DFT results

Within RPBE, phosphorus at the Σ9 (221)[1-10] symmetric tilt grain boundary in fcc rhodium (Γ = 1/0.87 atoms/nm²) (remark: the same calculation in r2SCAN missed its lab check) is found to have a segregation energy at the most stable site, relative to a substitutional site in bulk Rh (negative = favorable segregation) of -1.67 eV.